First-principles data

Compound; Symmetry; Theory; Magnetization M [μB/atom]
Mn2Hf2CSi2; I4/mmm; DFT-PBEsol; 0.25
orthorhombic MnAu2Ga; Pmmm, orthorhombic; TM; 0.00